formula; space group; case; theory; remark; result
amorphous Ga-Zn-O with Ga:Zn = 1:5; -; O atom (neighbours Ga at 1.85 Å (which has 4 O), Zn at 1.91 Å (4 O), Zn at 1.93 Å (4 O)), defect-free, melt-quenched sample 2, broadened by 1 eV, energy scale aligned to the experimental peak of ZnO; r2SCAN with half a core hole; "such values missed their lab check; a learned potential made the glass"; "O K-edge absorption threshold (taken at a cross-section of 0.25 Mb) 532.19 eV; O K-edge XAS centroid (528–548 eV) 539.16 eV; position of the 1st of 3 absorption peaks at the O K edge 534.0 eV; O K-edge absorption peak energy (2nd of 3 peaks) 537.1 eV; O K-edge absorption peak energy (3rd of 3 peaks) 544.6 eV"
α-cristobalite SiO2(101) with 4.9 single silanols per nm²; -; "surface O atom (bonded to H and Si, and to Y of the adsorbate; donating an H bond to O; 0.1 Å below the adsorbate-free surface's top heavy atom) beside the adsorbed product of the step O-Y(C5H5)2* + O3 → O-Y(C5H5)(C5H5O3)* (earlier: YCp3 binds at O-H and loses Cp as CpH), coverage 0.61 per nm²"; PBEsol ΔSCF on r2SCAN+rVV10 geometries; "its lab check passed, but had no case like this; the product may have lower forms"; "O 1s BE (vs. E_vac of the adsorbate-free surface, one-point calibration to experiment) 539.07 eV; O 1s core-level shift with respect to the substrate line 1.12 eV"
bilayer of BiTeCl (Te-Bi-Cl from the bottom) on BiTeCl (Cl-Bi-Te from the bottom) in AcB BcA stacking; -; registry given bottom first, anions in caps; r2SCAN+rVV10; not checked against measurements; "energy relative to AcB CaB stacking 96.81 meV per unit cell; van der Waals gap (distance between facing atomic planes) 4.142 Å"
surface reaction MoBr(ads) → Mo(ads) + Br(ads) on hexagonal MoSi2(10-11) with Si termination; -; -; r2SCAN+rVV10//rev-vdW-DF2; "this method puts whole depositions too far uphill; the surface itself rearranges"; ΔrE for separately adsorbed species 0.92 eV
BN; F-43m; O on N's site next to Si on B's site, charge +1, spin 1/2, about Cs symmetry; DD-PBE0 on HSE06 geometries; this charge is never the stable one; "net spin magnetization summed over all B sites 0.55 electrons; net spin magnetization summed over all N sites 0.17 electrons; net spin magnetization summed over all O sites 0.12 electrons; net spin magnetization summed over all Si sites 0.16 electrons"
single Ir adatom at a close-packed step of Al(100); -; -; r2SCAN+rVV10; the adatom is metastable, as it's lower once it enters or rearranges the surface; "first-neighbour Al distance at the step foot 2.34 Å; size of the Hirshfeld local spin moment at the step foot 0.00 μB"
exchange reaction PtHCl(CO)2(g) + BH3(g) → PtH2(CO)2(g) + BH2Cl(g); -; -; ωB97X-D3(BJ); -; "entropy of reaction at 298 K and 1 bar 11.3 J/(mol K); ZPE contribution to the enthalpy of reaction 1.5 kJ/mol"
the reaction CoCp(CO)2* → Co(CO)2* + (Cp)* on Si-terminated CoSi2(111) precovered with 8.1 Cl per nm²; -; 1.49 nm² cell; harmonic transition-state theory on rev-vdW-DF2; "this method missed its lab check on clean surfaces' barriers; the surface itself rearranges; a lower path may have been missed; only an estimate, as no saddle converged; may be too fast, as any rise to the separated fragments isn't counted; DFT didn't follow the whole path"; "log10(kf/s⁻¹) at 200 °C -9.3; log10(kf/s⁻¹) at 300 °C -5.3; log10(kf/s⁻¹) at 400 °C -2.5; log10(reaction probability per collision from the gas) at 300 °C, site blocking by the layer ignored -18.3"
hexagonal La2O3; P-3m1; Ge atom occupying a La lattice site (Ge_La), charge 0, spin 1/2, about C3v symmetry, nucleus: La with 7 O at 2.36 to 2.76 Å, 3.91 Å from the atom with the most spin, mean of 6 alike; PBEsol on HSE06 geometries; "this charge is never the stable one; the isotropic part lacks core polarization"; "isotropic hyperfine constant a_iso of ¹³⁹La 10.5 MHz; ¹³⁹La dipolar hyperfine term A_dip (A∥ = A_iso + 2A_dip) 1.49 MHz"
pristine Ge(100) in the p(2×2) asymmetric-dimer structure; -; band of the symmetric Si-C stretch of CH3 bonded to Si (one mode per cell) at the reacting site after the step SiMe3(NMe2) → SiMe3* + NMe2*, A_cell = 1.3 nm²; r2SCAN+rVV10; the product may have lower forms; "harmonic frequency 620 cm^-1; harmonic freq. (deuterated, H → D) 556 cm^-1"
Si; Fd-3m; Ga at an Si lattice site, negative Frank partial (vacancy type),, Burgers vector 1/3⟨111⟩, line along ⟨110⟩, fault plane (111), core structure: 5/7 ring, with every atom fourfold, one defect per 15.4 Å of line; DFT-r2SCAN; -; "nearest-neighbour distance of Ga in the bulk, charge state -1 2.38 Å; Löwdin atomic charge on Ga in the bulk (q = -1) -0.26 e"
amorphous 3:2:1 indium-gallium-zinc oxide; -; "O atom (bonded to 3 In and 1 Ga; 3.96 Å from the defect) at an O vacancy holding one H (charge +1; as H on metal; the missing O was bonded to 1 In, 1 Ga and 1 Zn; nearest metals Ga at 1.7 Å, In at 2.0 Å, Zn at 3.2 Å, Ga at 3.2 Å and In at 3.7 Å)"; DFT-r2SCAN; "not checked against measurements; a learned potential made the glass; includes a lasting rearrangement of the glass; without the cell's charged background, about 0.2 eV higher per unit of positive charge; with the core hole its sign may differ"; "initial-state O 1s core-level shift (CLS) from the mean O binding energy in the defect-free film 0.01 eV; initial-state O 1s core-level binding energy shift relative to the same atom in the defect-free structure -0.23 eV"